First-principles data

According to DFT-r2SCAN, Ta transport along the (11-21)/[1-100] symmetric tilt grain boundary in hexagonal close-packed Ru (remark: this method missed its lab check) has a segregation energy, E_seg, with respect to the most stable bulk site in Ru (negative for attraction) of -0.34 eV.